DFT results

Calculations on orthorhombic Ni3IrCo2GeSi5 [Pmm2] with GGA-PBEsol yield a formation energy from the elements of -0.5 eV per atom.
With r2SCAN+rVV10, we obtain for a S-on-O substitution (site 3 of 6) in α-CuI2O6 (site fraction 1/24) a total spin moment m_s of the cell of 4 Bohr magnetons and a maximum local spin moment of 0.709 Bohr magnetons.